First-principles data

With r2SCAN+U, we obtain for SrFeF4 (C2/c) a m(Fe) of 3.45 μB.

Calculations on K1 Mn1 S3 Th1 (Cmcm) with r2SCAN+rVV10 yield a m(Mn) of 3.65 μB and a m(Th) of -0.06 μB.

With r2SCAN+U, we obtain for K2 Np1 O4 Sr1 (P2/m) a m(Np) of 2.59 μB.

With r2SCAN+U+rVV10, we obtain for Bi1 Cl6 Co1 Rb1 (C2) a m(Co) of 2.69 μB.

Calculations on Cl6 Ga1 Pu1 Rb2 (P2_1/c) with r2SCAN+U yield a m(Pu) of 4.71 μB.

Calculations on Ba2 Cs2 Np1 O6 (C2/m) with r2SCAN+U yield a m(Np) of 1.08 μB.

With r²SCAN, we obtain for Ag1 Mn1 Te2 (R-3m) a m(Mn) of 4.22 μB and a m(Te) of -0.14 μB.

With r²SCAN, we obtain for Al2 Ir2 Sc1 (P4/mbm) a m(Sc) of 0.22 μB.

With r²SCAN, we obtain for KNaCmF6 (P-3) a Cm magnetic moment of 5.63 μB.

Calculations on ordered SrIn0.5Ga0.5 (P2_1/m) with r²SCAN yield a m(In) of -0.10 μB and a m(Ga) of 0.14 μB.

Calculations on Cl6 K1 Np1 Rb2 (P2_1/c) with r2SCAN+U yield a m(Np) of 3.70 μB.

Calculations on Cu2 F3 (Imm2) with r2SCAN+U yield a m(Cu) of 0.42 μB.

Calculations on Mn1 Na1 Ni1 Te3 (P2_1/m) with r²SCAN yield a m(Ni) of -0.81 μB and a m(Mn) of 3.93 μB.

With r2SCAN+U, we obtain for Nb3W(PO4)6 (R3) a m(W) of 1.48 μB.

Calculations on O4 Ta1 Yb1 (P2/c) with r²SCAN yield a m(Yb) of 0.94 μB.

With r2SCAN+rVV10, we obtain for C6H6BrCuNO4 (P2_1/c) a m(Cu) of 0.66 μB and a m(Br) of 0.07 μB.